Simulation summary

With r2SCAN, we obtain for PtCaSi [P21/c, monoclinic] a width of the hyperbolic range of photon energy of 0.00 eV, a chroma C* of 3, a lightness L* of 76, a redness a* of 3, a yellowness b* of 2 and a least plasma energy over polarisations of 2.04 eV.
With r2SCAN+rVV10, we obtain for CuCdSb [F-43m] a width of the hyperbolic range of photon energy of 0.00 eV, a chroma C* of 7, a lightness L* of 83, a redness a* of -6, a yellowness b* of -4 and a least plasma energy over polarisations of 5.01 eV.